Compound & System & Theory & Remark & Result \\
\hline
hydroxylated (0001) surface of α-Al$_2$O$_3$ with a bridging OH density of 15.3 nm⁻² & reaction O-H* + AlMe3 → O-AlMe2* + CH4 (first ligand exchange), 1.37 nm² slab cell & ωB97M-V//r2SCAN+rVV10 & not checked against measurements & reactant adsorption energy (negative if bound) -1.71 eV; ΔE$_{rxn}$ from the separated reactants to the separated products -2.53 eV; reaction energy to the adsorbed product state, referenced to the separated reactants, before desorption -2.77 eV; energy cost of desorbing the gaseous product from the surface 0.24 eV \\
amorphous SiO$_2$ with 4.1 OH/nm² & reaction O-H* + SiH3(NMe2) → O-SiH3* + HNMe2 (first ligand exchange), 1.45 nm² slab cell & ωB97M-V//r2SCAN+rVV10 with a CCSD(T) cluster correction & not checked against measurements; one patch of a glass that a learned potential made & reactant adsorption energy (negative if bound) -0.79 eV; ΔE$_{rxn}$ from the separated reactants to the separated products -0.62 eV; reaction energy to the adsorbed product state, referenced to the separated reactants, before desorption -1.25 eV; energy cost of desorbing the gaseous product from the surface 0.63 eV \\
silicon (100)-(2×1) with a single hydrogen on each dimer atom & etch step (*Si)2(*SiH)SiH + Cl2(g) → (*Si)(*SiH)SiHCl + *SiCl (Cl2 breaking the Si-Si back bond), lateral cell area of 1.18 nm² & RPBE//r2SCAN+rVV10 & not checked against measurements & reactant adsorption energy before reaction (negative means binding) 0.11 eV \\
amorphous HfO$_2$ with an unpassivated surface & ligand transfer O* + Hacac → O-H* + acac*, which hands acac to a top Hf atom (originally bonded to 5 O), lateral cell area of 1.19 nm² & RPBE//r2SCAN+rVV10 & not checked against measurements; one patch of a glass that a learned potential made & reactant adsorption energy before reaction (negative means binding) -0.49 eV; product energy with respect to the separated reactants -1.42 eV \\
4H-SiC(000$\bar{1}$) that is otherwise covered with H & reaction SiH3Cl(g) → SiH3* + Cl* (dissociative adsorption) at two neighbouring top atoms (bare C and bare C), 0.98 nm² slab cell & rev-vdW-DF2//r2SCAN+rVV10 & not checked against measurements; its electronic state is in doubt & reactant adsorption energy (negative if bound) -0.32 eV \\
amorphous AlOF & ligand transfer F* + Si(CH3)4 → CH3* + SiF(CH3)3, which hands CH3 to a top Al atom (originally bonded to 4 F and 2 O), 1.39 nm² cell & r2SCAN+rVV10 & not checked against measurements; one site of one small amorphous model; the starting site has a lower form & reactant adsorption energy before reaction (negative means binding) -0.61 eV; reaction energy to the adsorbed products, referenced to the separated reactants, excluding desorption 0.41 eV \\
InGaZnO$_4$ (amorphous, clean surface) & etch step COF2(g) → COF (on 1 Ga and 1 O) + F (on 2 Zn) (COF2 breaking its C-F bond), periodic slab with a lateral area of 1.16 nm² & rev-vdW-DF2//r2SCAN+rVV10 & not checked against measurements; one patch of a glass that a learned potential made; the path starts from an adduct & E$_{ads}$ of the reactant (negative if bound) -1.01 eV \\
otherwise hydrogen-terminated Si(001) 2x1 surface & reaction BH3(g) → BH2* + H* (dissociative adsorption) at the two atoms of one dimer (bare Ge and bare Ge), 2.36 nm² slab cell & rev-vdW-DF2//r2SCAN+rVV10 & not checked against measurements & reactant adsorption energy (negative if bound) -1.37 eV; E$_{rxn}$ (product vs. separated reactants) -1.56 eV \\
fluorinated hexagonal wurtzite (P6_3mc) ZnO(10$\bar{1}$0) with 11.9 F/nm² & ligand transfer F* + SnCl4 → Cl* + SnFCl3, which hands Cl to a top Zn atom (originally bonded to 4 F and 1 O), lateral cell area of 1.34 nm² & ωB97M-V//r2SCAN+rVV10 & not checked against measurements; the surface is metastable, as it has a lower form & reactant adsorption energy before reaction (negative means binding) -0.94 eV; ΔE$_{rxn}$ (separated reactants → separated products) -0.22 eV; reaction energy to the adsorbed products, referenced to the separated reactants, excluding desorption -1.26 eV; desorption energy of the gaseous reaction product 1.04 eV \\
clean Ge(100)-p(2×2) with buckled dimers & etch step CF4(g) → CF3 (on 1 Ge) + F (on 1 Ge) (CF4 breaking its C-F bond), lateral cell area of 1.28 nm² & rev-vdW-DF2//r2SCAN+rVV10 & not checked against measurements & reactant adsorption energy before reaction (negative means binding) -0.15 eV; product energy with respect to the separated reactants -1.23 eV \\
otherwise H-covered GaN(0001) & reaction GaCl3(g) + NH2* → NH(GaCl2)* + HCl(g) (exchange with a surface group; the two bonds swap partners) at a surface Ga atom, H on three top atoms in four, a neighbouring Ga bears H, 1.05 nm² cell & ωB97M-V//r2SCAN+rVV10 & not checked against measurements; the surface rearranged as it relaxed & reactant adsorption energy (negative if bound) -2.54 eV; ΔE$_{rxn}$ from the separated reactants to the separated products -0.41 eV; reaction energy to the adsorbed product state, referenced to the separated reactants, before desorption -0.67 eV; energy cost of desorbing the gaseous product from the surface 0.26 eV \\
hydroxylated (111) surface of bixbyite-type In$_2$O$_3$, bearing 3.4 bridging OH groups per square nanometre & reaction O-H* + InMe3 → O-InMe2* + CH4 (first ligand exchange), 1.78 nm² slab cell & HSE06-D3(BJ)//r2SCAN+rVV10 & not checked against measurements & reactant adsorption energy (negative if bound) -1.59 eV; ΔE$_{rxn}$ from the separated reactants to the separated products -1.22 eV; reaction energy at the most stable site found, from separated reactants to separated products -2.14 eV; reaction energy to the adsorbed product state, referenced to the separated reactants, before desorption -1.50 eV; energy cost of desorbing the gaseous product from the surface 0.29 eV \\
clean GaAs(001)-β2(2×4) & reaction AsH3(g) → AsH2* + H* (dissociative adsorption) at the two atoms of one dimer (bare As and bare As), the dimer is a top one, 2.55 nm² cell & HSE06-D3(BJ)//r2SCAN+rVV10 & not checked against measurements; the adsorbed state is at another site & reactant adsorption energy (negative if bound) -0.87 eV \\
monolayer MoS2, with one top S in 16 missing & etch step HF(g) → F (on 1 Mo) + H (on 2 Mo) (HF splitting its H-F bond, starting over Mo and S), periodic slab with a lateral area of 1.40 nm² & r2SCAN+rVV10 & not checked against measurements & E$_{ads}$ of the reactant (negative if bound) -0.23 eV; energy of reaction (infinitely separated reactants to product) -0.14 eV \\
bare C54-TiSi2(001) & etch step CF4(g) → CF3 (on 1 Si and 1 Ti) + F (on 1 Ti) (CF4 breaking its C-F bond), lateral cell area of 1.57 nm² & r2SCAN+rVV10 & not checked against measurements; the surface is metastable, as it has a lower form & reactant adsorption energy before reaction (negative means binding) -0.31 eV; product energy with respect to the separated reactants -2.67 eV \\
hydroxylated β-Ga$_2$O$_3$(010) surface (5.8 terminal OH nm⁻², 5.8 bridging OH nm⁻²) & reaction O-H* + InCl3 → O-InCl2* + HCl (first ligand exchange), 1.37 nm² slab cell & r2SCAN+rVV10 & not checked against measurements & reactant adsorption energy (negative if bound) -2.37 eV; ΔE$_{rxn}$ from the separated reactants to the separated products 0.08 eV; reaction energy at the most stable site found, from separated reactants to separated products -1.61 eV \\
β-Si3N4(10-10) with 4.5 NH2 and 4.5 NH per nm² & etch step (*N)3Si(NH2) + HF(g) → (*N)3SiF + NH3(g) (HF replacing NH2), 1.32 nm² cell & HSE06-D3(BJ)//r2SCAN+rVV10 with a CCSD(T) cluster correction & not checked against measurements & E$_{ads}$ of the reactant (negative if bound) -0.69 eV; ΔE (separated reactants → separated products) -0.95 eV; E(adsorbed products) − E(separated reactants) -1.36 eV; energy required to desorb the volatile reaction product 0.41 eV \\
fluorinated m-ZrO$_2$($\bar{1}$11) with 18.0 F/nm² & ligand transfer F* + BCl3 → Cl* + BFCl2, which hands Cl to a top Zr atom (originally bonded to 5 F and 3 O), lateral cell area of 1.33 nm² & r2SCAN+rVV10 & not checked against measurements; the starting site has a lower form; the surface is metastable, as it has a lower form & reactant adsorption energy before reaction (negative means binding) -0.44 eV; ΔE$_{rxn}$ (separated reactants → separated products) -0.20 eV; reaction energy to the adsorbed products, referenced to the separated reactants, excluding desorption -0.05 eV \\